Calculated properties

1. trigonal PbCdSe$_{2}$ (P3m1, #156): DFT (PBEsol) computed band gap 0.83 eV
2. Co2NiSi6 (Immm): RPBE density of states within about 0.2 eV of the Fermi level 0.221 states/eV per atom
3. hexagonal Na$_{2}$Sr$_{2}$CS (P$\bar{6}$, #174), +3% uniaxial strain along [0001]: HSE03 computed smallest direct gap 0.471 eV
4. monoclinic Ge$_{7}$Si (C2/m, #12), +0.5% biaxial strain in the (001) plane: Tersoff (force field) energy relative to the unstrained cell 0.624 meV/atom, mean in-plane stress, positive in tension 0.889 GPa